First-principles data

We ran r2SCAN+rVV10 on rescaled rev-vdW-DF2 geometries on subsurface N_i beneath Al/Ir-terminated IrAl(110) (weakest-bound of 3 N_ads per cell (5.9 nm⁻²) taken to its lowest-energy N_sub site ≤ 2.15 Å deep, the rest remaining N_ads) (remark: the same calculation in rev-vdW-DF2 missed its lab check on pure metals; the layer reconstructs the surface, and other reconstructions may be lower; reference state: metastable, as a structure with two adatoms bonded lies lower) and found that its energy relative to the adsorbed state N* is 1.32 eV.

We ran r2SCAN+rVV10 on rescaled rev-vdW-DF2 geometries on subsurface interstitial N under the stepped Ir(211) surface (the most weakly bound atom of an adsorbed layer of 5.5 N atoms/nm² (4 per cell), with the others left on the surface, most stable site 2.15 to 4.3 Å deep) (remark: the same calculation in rev-vdW-DF2 missed its lab check on pure metals; reference state: metastable, as a structure with two adatoms bonded lies lower) and found that its energy relative to the adsorbed state N* is 2.60 eV.

We ran BEEF-vdW on rescaled rev-vdW-DF2 geometries on N occupying a subsurface interstitial site under ferromagnetic Co(0001) (adsorbate density 4.2 N nm⁻² (2/cell), lowest-energy position of the weakest-bound atom for depths from 2.15 to 4.3 Å, remaining adsorbates on the surface) (remark: the same calculation in rev-vdW-DF2 missed its lab check on pure metals) and found that its energy relative to the adsorbed state N* is 0.99 eV.

We ran r2SCAN+rVV10 on rescaled rev-vdW-DF2 geometries on subsurface interstitial N under the Si-terminated C49-TiSi2(021) surface (axes a < c < b, the most weakly bound atom of an adsorbed layer of 9.8 N atoms/nm² (8 per cell), with the others left on the surface, most stable site up to 2.37 Å deep) (remark: the same calculation in rev-vdW-DF2 missed its lab check on pure metals; the real surface would probably be partly covered by its own adatoms; the layer reconstructs the surface, and other reconstructions may be lower; a whole plane shifted sideways, so it may depend on the slab's size; reference state: metastable, as a structure with one of the layer's atoms under the surface lies lower) and found that its energy relative to the adsorbed state N* is -0.32 eV.